Simulation summary

crystal & case & theory & remark & log₁₀ of the uptake selectivity ratio, TiC(100) over HfO$_2$, at 250 °C & log₁₀ of the uptake selectivity ratio, TiC(100) over HfO$_2$, at 400 °C \\
\hline
bare TiC(100) against amorphous HfO$_2$ terminated by 6.7 OH per nm² & initial uptake of MoO2Cl2 with no inhibitor, precursor pressure of 10 Pa & transition-state theory on rev-vdW-DF2//r2SCAN+rVV10 (no better than guessing on published processes) & this method missed its lab check on sticking probabilities; first steps on ideal surfaces, not a film's selectivity; one patch of a glass that a learned potential made; this approach missed its lab check on selectivity; uptake on TiC(100) may be too high & 0.0 & 0.1 \\